Computed values

Σ83 (735)[11-2] symmetric tilt grain boundary in fcc Al by r2SCAN => minimum Al-Al distance 2.56 angstrom